{"compound": "Si: silicon with 2 Sn added and 3 Si removed, structure 3bc664", "method": "PBEsol", "energy from the start [eV]": -0.53}